MgInPb2 (space group P4/mmm)
functional: r2SCAN
energy of formation: -0.01 eV per atom

RaPbW2O8 (space group C2)
functional: r2SCAN
net moment: 0.00 μB per atom

BaSbO2Cl (space group Cmcm)
functional: DD-r2SCANH with spin-orbit coupling
calculated band gap: 5.05 eV

ZrSnSe2S2 (space group P-3m1)
functional: HSE06
calculated band gap: 1.15 eV

Lu3C4I2 (space group C2/m)
functional: r2SCAN+rVV10
net moment: 0.00 μB per atom

α-gallium germanium telluride, temperature: 600
functional: a constant relaxation time in PBEsol with spin-orbit coupling
Seebeck coefficient without doping at 600 K: -81 μV/K

Hf2TcOs (space group Fm-3m)
functional: r2SCAN
energy of formation: -0.67 eV per atom

Cs2HgS2 (space group I4/mmm)
functional: a learned potential, harmonic, on a structure that the potential relaxed and DFT didn't
lowest optical phonon at Γ (negative if imaginary) by a learned potential: 19 cm⁻¹
highest phonon at Γ without the LO shift by a learned potential: 384 cm⁻¹
lowest phonon among the waves that double the cell (negative if imaginary) by a learned potential: 9 cm⁻¹
most imaginary phonon (negative, or 0 if there is none) by a learned potential: 0 cm⁻¹
top of the phonon spectrum by a learned potential: 415 cm⁻¹
mean phonon frequency by a learned potential: 115 cm⁻¹

ThAu2Ge2 (space group I4/mmm)
functional: r2SCAN
net moment: 0.00 μB per atom

CsCuIn2S4 (space group I-4m2)
functional: HSE06
calculated band gap: 1.64 eV

Sr2PtTiO6 (space group I4/m)
functional: r2SCAN, of the electrons alone, at long wavelengths
refractive index: 2.540
birefringence: 0.014

Li3InP2 (space group I-42d)
functional: r2SCAN, of the electrons alone, at long wavelengths
refractive index: 2.739
birefringence: 0.092

MnNiSbAs (space group P3m1)
functional: r2SCAN
calculated band gap: 0.00 eV

CsYTe2 (space group R-3m)
functional: r2SCAN+rVV10
mean electron mass: 0.65 electron masses

Rb2SiAs2 (space group Ibam)
functional: r2SCAN
electronic permittivity: 5.48

TlTaSe2 (space group P-6m2)
functional: r2SCAN+rVV10
density: 9.20 g/cm³
energy above competing phases: 33 meV/atom
cohesive energy: 4.78 eV/atom
states at Fermi level: 0.45 per eV per atom

HfZr2Zn (space group P4/mmm)
functional: PBEsol
logarithmic mean energy of the phonons that couple: 11.4 meV
London penetration depth without defects: 58 nm
coherence length without defects: 67 nm
spread of the superconducting gap over the Fermi surface: 25 %
product of λ and the phonons' mean square energy: 155 meV²

RbBiTe2 (space group R-3m)
functional: HSE06
calculated band gap: 1.55 eV

Ta3TeSe5 (space group Cm)
functional: r2SCAN+rVV10
spin polarisation of the current, negative for the minority spin: 0.0 %
root-mean-square Fermi velocity: 2.89 10⁵ m/s
lowest plasma frequency of any direction: 0.96 eV
resistivity times mean free path: 38.2 10⁻¹⁶ Ω m²
resistivity times mean free path, along the best axis: 16.8 10⁻¹⁶ Ω m²
resistivity times mean free path, along the worst axis: 124.4 10⁻¹⁶ Ω m²

Mn2BiSb (space group P-6m2)
functional: phonons alone in PBEsol, with the spins held in order, at 300 K
remark: relaxed again to a c axis 6% shorter than its try's
phonon-limited mean free path of electrons at 300 K: 7.7 nm
phonon-limited resistivity at 300 K: 21.48 μΩ cm

Na2WO4 (space group C2/c), gap: G0W0
functional: G0W0 from r2SCAN
calculated least direct gap by G0W0, before the exciton: 6.47 eV

BiScO4 (space group I41md)
functional: r2SCAN
density: 6.79 g/cm³
cohesive energy: 5.07 eV/atom

Na2PdF6 (space group P321)
functional: r2SCAN
volume: 14.0 Å³ per atom

CaIn2Sn (space group P4/mmm)
functional: r2SCAN
energy of formation: -0.41 eV per atom

LaZnPO (space group P3m1)
functional: r2SCAN
energy of formation: -2.00 eV per atom

Cu5Te2Br (space group Pnma)
functional: r2SCAN
net moment: 0.00 μB per atom

Cd3AsI3 (space group Pmm2)
functional: r2SCAN+rVV10
calculated band gap: 1.41 eV

K2Ge2Si2O7 (space group P-3m1)
functional: r2SCAN+rVV10
volume: 14.5 Å³ per atom

lutetium tetraboride (space group P4/mbm)
functional: PBEsol, at 300 K with vibrations
volume at 300 K with vibrations by PBEsol: 9.73 Å³ per atom

Sr2OsH6 (space group Fm-3m)
functional: r2SCAN
volume: 12.3 Å³ per atom

YBiTe3 (space group R3m)
functional: r2SCAN+rVV10
mean electron mass: 0.82 electron masses

NaCu2SbS4 (space group I-42m)
functional: r2SCAN, of the electrons alone, at long wavelengths
refractive index: 3.038
birefringence: 0.302